DFT results

Task: estimate the DFT-r2SCAN result for the Li–Li complex (Li(Ga)–Li(i)) in β-gallium oxide in C2/m (charge -1, on the Ga site with 6 O at 1.94 to 2.08 Å).
Answer: Bader effective charge of an individual Ga atom at a distance of 3.1 Å from the defect center 2.00 e, average Bader charge of 2 Ga atoms 3.7 Å from the defect center 1.90 e and Bader effective charge of an individual O atom at a distance of 4.1 Å from the defect center -1.30 e